crystal & symmetry & method & remark & magnetic moment [μB/atom] \\
\hline
tetragonal TbCoN$_2$ & P4/mmm & r2SCAN meta-GGA & 4f moments left out; the magnetic order is undecided & 0.00 \\